Computed values

compound	system	method	shortest Ru(adsorbate)–Ru(surface) bond length [Å]	closest C(ads)–Ru(surf) contact [Å]	closest O(ads)–Ru(surf) contact [Å]	longest C-C bond length in the adsorbate [Å]	longest ruthenium-oxygen bond length in the adsorbate [Å]	longest carbon-oxygen bond length in the adsorbate [Å]
adsorbed acetylacetonato complex RuO(acac) on Ru(0001)	acac: acetylacetonate	rev-vdW-DF2	2.35	2.21	2.06	1.51	2.10	1.38